zinc-blende BN, carbon–sulfur defect pair (C_N–S_N), charge +1, spin 1/2, about Cs symmetry, nucleus: N with 4 B at 1.55 to 1.58 Å, 2.56 Å from the atom with the most spin by r²SCAN on HSE06 geometries → ¹⁴N NQCC 0.48 MHz, local spin population from Voronoi analysis 0.062 electrons
single Mg atom adsorbed on Rh(100) by DFT-PBEsol (remark: the same calculation in r2SCAN+rVV10 missed its lab check on metal adatoms) → Ead, free-atom reference (negative for exothermic adsorption) -3.180 eV
third reaction intermediate for water-induced, NH₃-promoted rupture of the Si-N bond in a Si(NHSiH₃)₂(NH₂)-NHSiH₃ cluster representing silicon nitride, in aqueous solution, 3 further explicit waters, etchant at 1 mol/L, associative path; at this point: adduct by B3LYP-D4/C-PCM → Si–N(leaving group) distance 2.002 Å, Si–O distance to the incoming group 1.642 Å, ∠(new bond, bond to LG) 87 degrees
the reaction Ni(EtCp)2* → Ni(EtCp)* + (EtCp)* on Ni/Si-terminated NiSi(111) precovered with 1.3 (EtCp) per nm², 1.54 nm² cell by rev-vdW-DF2 (remark: this method missed its lab check on clean surfaces' barriers; any barrier to entering the layer is left out; DFT didn't follow the whole path) → transition-state energy referenced to the vapour-phase reactant -0.69 eV
4H-SiC [P6₃mc], aluminum–scandium defect pair (Al_Si–Sc_Si), ground-state structure at each charge state q by DD-r²SCAN (remark: the pair may not be bound; its two charges lie on unlike sites or axes; not checked against measurements) → ε(-/2-) − Ev 1.34 eV, pressure coefficient of the (-1/-2) charge transition level with respect to the valence band edge 7 meV/GPa, pressure coefficient of EC − ε(-1/-2) -4 meV/GPa
pristine (001) facet of C54-type TiSi₂, C atom (bonded to 3 H and C; one of 8 alike) of intact adsorbed Ta(NtBu)(NEt2)3, surface concentration Γ = 0.64 nm⁻² by r²SCAN ΔSCF on r²SCAN+rVV10 geometries (remark: not checked against measurements; the thin slab distorts; the surface is metastable, as it has a lower form; partly dissociated, with a bond stretched by over 18%; at best metastable, as a reacted form is lower; a bond of the surface opens; the hole is probably overscreened in this small cell; a charge-transfer final state, so the main line may lie higher) → core-level C 1s binding-energy shift (relative to C bonded to 3 H and C in gaseous Ta(NtBu)(NEt2)3, a mean over 8 such atoms, after adding the adsorbate-free surface's work function) -0.61 eV, final-state (screening) part of the C 1s shift (relative to C bonded to 3 H and C in gaseous Ta(NtBu)(NEt2)3, a mean over 8 such atoms, after adding the adsorbate-free surface's work function) -1.35 eV
Ge- and Ce-codoped o-Hf₀.₅Zr₀.₅O₂ (Pca2₁), Ge at 6.25% and Ce at 6.25% of the cation sublattice, zero external stress, one Hf₁₄Zr₁₄Ge₂Ce₂O₆₄ SQS supercell, one domain, index 1 for the long axis and 3 for the polar axis, pointing along P relative to fluorite by DFT (LDA) (remark: not checked against measurements) → stiffness coefficient C11 344 GPa, stiffness coefficient C22 383 GPa, stiffness coefficient C33 379 GPa, stiffness coefficient C23 140 GPa, stiffness coefficient C13 124 GPa, stiffness coefficient C12 142 GPa
amorphous In-Ga-Zn oxide (In:Ga:Zn = 1:3:6), O atom (bonded to 1 Ga and 2 Zn; 3.41 Å from the defect) at an O vacancy (charge +2; the missing O was bonded to 4 Zn; nearest metals Zn at 2.1 Å, Zn at 2.6 Å, Zn at 2.8 Å, Zn at 2.9 Å and Ga at 3.5 Å) by DFT (r2SCAN) (remark: not checked against measurements; a learned potential made the glass; without the cell's charged background, about 0.2 eV higher per unit of positive charge; with the core hole its sign may differ) → initial-state O 1s core-level shift (CLS) from the mean O binding energy in the defect-free film -0.36 eV, change in the atom's initial-state O 1s binding energy on introducing the defect 0.10 eV
bilayer of MoSSe (S-Mo-Se from the bottom) over MoSSe (Se-Mo-S from the bottom) along the sliding path from AbA BcB to AbA CaC, at 1 GPa vertical pressure, sites listed from the bottom up, capitals for anions by optB86b-vdW (remark: not checked against measurements; sensitive to the choice of valence shells) → sliding energy barrier 23.21 meV per unit cell, area-normalized sliding barrier 2.577 meV/Å^2, maximum interfacial shear stress between the sliding layers 698 MPa
isolated Al adatom on Al(111) with in-surface Zr at a concentration of 1/4 ML by r²SCAN+rVV10 (remark: this method missed its lab check on metal adatoms; the added element's arrangement is assumed) → Ead, free-atom reference (negative for exothermic adsorption) -2.789 eV
MgO [Fm-3m], B on Mg's site next to F on O's site, charge 0, Cs symmetry, local vibrational mode: the 2nd highest of 2, an asymmetric O-B-O stretch by PBEsol at r²SCAN's lattice (remark: its lab check passed, but had no case like this) → wave number within the harmonic approximation 843 1/cm
diffusion of Ru along the Rh(111)–TaN(0001) coincidence boundary, with Ta-terminated WC-type TaN, 16:13 heterointerface supercell, azimuthal angle 13.9°, misfit strain of 1.5% and 1.5% accommodated in TaN by RPBE (remark: the same calculation in r2SCAN missed its lab check; an idealized interface) → E(substitutional Ru) − E(most stable Ru state there) 0.00 eV, excess energy of the Ru_Rh–V_Rh defect complex over the most favorable Ru state there 1.28 eV